Simulation summary

VTiN2 (P4/mmm, No. 123)
functional: DFT-r2SCAN
average linear TEC at T = 100 K: 2.0 ppm/°C
average linear TEC at T = 200 K: 4.6 ppm/°C
average linear TEC at T = 300 K: 6.2 ppm/°C
average linear TEC at T = 400 K: 7.0 ppm/°C
average linear TEC at T = 500 K: 7.5 ppm/°C
average linear TEC at T = 700 K: 8.0 ppm/°C

SnSr6O8 (Fm-3m, No. 225)
functional: DFT-r2SCAN
average linear TEC at T = 100 K: 5.1 ppm/°C
average linear TEC at T = 200 K: 9.0 ppm/°C
average linear TEC at T = 300 K: 10.4 ppm/°C
average linear TEC at T = 400 K: 11.0 ppm/°C
average linear TEC at T = 500 K: 11.3 ppm/°C
average linear TEC at T = 700 K: 11.6 ppm/°C

IrRu7O16 (Immm, No. 71)
functional: DFT-r2SCAN
average linear TEC at T = 100 K: 0.9 ppm/°C
average linear TEC at T = 200 K: 2.8 ppm/°C
average linear TEC at T = 300 K: 4.3 ppm/°C
average linear TEC at T = 400 K: 5.1 ppm/°C
average linear TEC at T = 500 K: 5.5 ppm/°C
average linear TEC at T = 700 K: 6.0 ppm/°C

ZnBa2Ge2OS6 (P-42_1m, No. 113)
functional: DFT-r2SCAN
average linear TEC at T = 1000 K: 11.5 ppm/°C

C15b Ni5Hf
functional: DFT-r2SCAN
average linear TEC at T = 100 K: 6.6 ppm/°C
average linear TEC at T = 200 K: 9.5 ppm/°C
average linear TEC at T = 300 K: 10.3 ppm/°C
average linear TEC at T = 400 K: 10.7 ppm/°C
average linear TEC at T = 500 K: 10.8 ppm/°C
average linear TEC at T = 700 K: 11.0 ppm/°C

B4C (Cm, No. 8)
functional: DFT-r2SCAN
average linear TEC at T = 1300 K: 6.3 ppm/°C

Fe2BaO4 (Cmc2_1, No. 36)
functional: r2SCAN+U
average linear TEC at T = 100 K: 6.0 ppm/°C
average linear TEC at T = 200 K: 8.3 ppm/°C
average linear TEC at T = 300 K: 9.4 ppm/°C
average linear TEC at T = 400 K: 10.1 ppm/°C
average linear TEC at T = 500 K: 10.4 ppm/°C
average linear TEC at T = 700 K: 10.7 ppm/°C

rhombohedral Sb2Te3 (R-3m, No. 166)
functional: r2SCAN+rVV10
average linear TEC at T = 100 K: 13.8 ppm/°C
average linear TEC at T = 200 K: 15.0 ppm/°C
average linear TEC at T = 300 K: 15.2 ppm/°C
average linear TEC at T = 400 K: 15.3 ppm/°C
average linear TEC at T = 500 K: 15.3 ppm/°C
average linear TEC at T = 700 K: 15.3 ppm/°C

ScNiGa2 (Cmcm)
functional: DFT-r2SCAN
average linear TEC at T = 1000 K: 13.3 ppm/°C

MgHgSi2As4 (I-4)
functional: DFT-r2SCAN
average linear TEC at T = 1000 K: 7.0 ppm/°C
average linear TEC at T = 1300 K: 7.0 ppm/°C

PtMg2 (I4/mcm, No. 140)
functional: DFT-r2SCAN
average linear TEC at T = 1000 K: 13.0 ppm/°C

SnBe2GeAs4 (I-4, No. 82)
functional: DFT-r2SCAN
average linear TEC at T = 1000 K: 7.9 ppm/°C
average linear TEC at T = 1300 K: 8.0 ppm/°C

tetragonal CrB (I41/amd)
functional: DFT-r2SCAN
average linear TEC at T = 100 K: 1.6 ppm/°C
average linear TEC at T = 200 K: 4.7 ppm/°C
average linear TEC at T = 300 K: 6.6 ppm/°C
average linear TEC at T = 400 K: 7.8 ppm/°C
average linear TEC at T = 500 K: 8.5 ppm/°C
average linear TEC at T = 700 K: 9.3 ppm/°C
observed: CrB (Cmcm): linear thermal expansion coefficient 12.3 10⁻⁶/K (300 to 1300 K)

Pd2Y3Si3 (Cmcm, No. 63)
functional: DFT-r2SCAN
average linear TEC at T = 100 K: 8.7 ppm/°C
average linear TEC at T = 200 K: 11.7 ppm/°C
average linear TEC at T = 300 K: 12.5 ppm/°C
average linear TEC at T = 400 K: 12.8 ppm/°C
average linear TEC at T = 500 K: 12.9 ppm/°C
average linear TEC at T = 700 K: 13.0 ppm/°C

Y7ScO12 (C2/c)
functional: DFT-r2SCAN
average linear TEC at T = 100 K: 2.2 ppm/°C
average linear TEC at T = 200 K: 5.5 ppm/°C
average linear TEC at T = 300 K: 6.9 ppm/°C
average linear TEC at T = 400 K: 7.6 ppm/°C
average linear TEC at T = 500 K: 8.0 ppm/°C
average linear TEC at T = 700 K: 8.3 ppm/°C

BaAu2O4 (I41/a)
functional: DFT-r2SCAN
average linear TEC at T = 100 K: 4.4 ppm/°C
average linear TEC at T = 200 K: 6.7 ppm/°C
average linear TEC at T = 300 K: 7.9 ppm/°C
average linear TEC at T = 400 K: 8.5 ppm/°C
average linear TEC at T = 500 K: 8.8 ppm/°C
average linear TEC at T = 700 K: 9.1 ppm/°C

Nb2MnBa3O9 (P-3m1, No. 164)
functional: r2SCAN+U
average linear TEC at T = 100 K: 6.3 ppm/°C
average linear TEC at T = 200 K: 8.8 ppm/°C
average linear TEC at T = 300 K: 9.9 ppm/°C
average linear TEC at T = 400 K: 10.4 ppm/°C
average linear TEC at T = 500 K: 10.7 ppm/°C
average linear TEC at T = 700 K: 11.0 ppm/°C

FeB-type HfSi (Pnma)
functional: DFT-r2SCAN
average linear TEC at T = 1000 K: 8.4 ppm/°C
average linear TEC at T = 1300 K: 8.5 ppm/°C

Y2Al3Si2 (C2/m)
functional: DFT-r2SCAN
average linear TEC at T = 1000 K: 13.4 ppm/°C

Ti2InN (P63/mmc)
functional: DFT-r2SCAN
average linear TEC at T = 100 K: 4.5 ppm/°C
average linear TEC at T = 200 K: 7.7 ppm/°C
average linear TEC at T = 300 K: 9.1 ppm/°C
average linear TEC at T = 400 K: 9.8 ppm/°C
average linear TEC at T = 500 K: 10.2 ppm/°C
average linear TEC at T = 700 K: 10.7 ppm/°C

6H-ZnS
functional: DFT-r2SCAN
average linear TEC at T = 1000 K: 8.3 ppm/°C
average linear TEC at T = 1300 K: 8.3 ppm/°C

Al2Fe3Si4 (Cmcm, No. 63)
functional: DFT-r2SCAN
average linear TEC at T = 100 K: 3.1 ppm/°C
average linear TEC at T = 200 K: 6.9 ppm/°C
average linear TEC at T = 300 K: 8.4 ppm/°C
average linear TEC at T = 400 K: 9.1 ppm/°C
average linear TEC at T = 500 K: 9.5 ppm/°C
average linear TEC at T = 700 K: 9.9 ppm/°C

Y2C electride (R-3m, No. 166)
functional: r2SCAN+rVV10
average linear TEC at T = 1000 K: 8.0 ppm/°C
average linear TEC at T = 1300 K: 8.1 ppm/°C

Mg2SnSiN4 (I-42m)
functional: DFT-r2SCAN
average linear TEC at T = 1300 K: 6.7 ppm/°C

ordered Hg0.25Zn0.75O (Pmn2_1, No. 31)
functional: DFT-r2SCAN
average linear TEC at T = 1300 K: 5.5 ppm/°C

inverse spinel SnZn2O4 (Imma, No. 74)
functional: DFT-r2SCAN
average linear TEC at T = 100 K: 2.5 ppm/°C
average linear TEC at T = 200 K: 5.6 ppm/°C
average linear TEC at T = 300 K: 7.3 ppm/°C
average linear TEC at T = 400 K: 8.1 ppm/°C
average linear TEC at T = 500 K: 8.5 ppm/°C
average linear TEC at T = 700 K: 8.9 ppm/°C

SnO2 (Pbcn, No. 60)
functional: DFT-r2SCAN
average linear TEC at T = 100 K: 1.0 ppm/°C
average linear TEC at T = 200 K: 2.7 ppm/°C
average linear TEC at T = 300 K: 4.0 ppm/°C
average linear TEC at T = 400 K: 4.7 ppm/°C
average linear TEC at T = 500 K: 5.2 ppm/°C
average linear TEC at T = 700 K: 5.6 ppm/°C
observed: SnO2 (P42/mnm): linear thermal expansion coefficient 4.2 10⁻⁶/K (ceramic, 298 to 773 K)

Ta2La3N6 (I4/mmm, No. 139)
functional: DFT-r2SCAN
average linear TEC at T = 1000 K: 9.2 ppm/°C
average linear TEC at T = 1300 K: 9.3 ppm/°C

Ta3B4 (Immm, No. 71)
functional: DFT-r2SCAN
average linear TEC at T = 1000 K: 7.1 ppm/°C
average linear TEC at T = 1300 K: 7.2 ppm/°C

Mg6MnO8 (Fm-3m)
functional: r2SCAN+U
average linear TEC at T = 100 K: 1.9 ppm/°C
average linear TEC at T = 200 K: 6.8 ppm/°C
average linear TEC at T = 300 K: 9.4 ppm/°C
average linear TEC at T = 400 K: 10.7 ppm/°C
average linear TEC at T = 500 K: 11.4 ppm/°C
average linear TEC at T = 700 K: 12.1 ppm/°C

ordered GaAs0.25P0.75 (P-43m, No. 215)
functional: DFT-r2SCAN
average linear TEC at T = 1000 K: 6.6 ppm/°C
average linear TEC at T = 1300 K: 6.7 ppm/°C

wurtzite ZnSe
functional: DFT-r2SCAN
average linear TEC at T = 1000 K: 8.7 ppm/°C
average linear TEC at T = 1300 K: 8.7 ppm/°C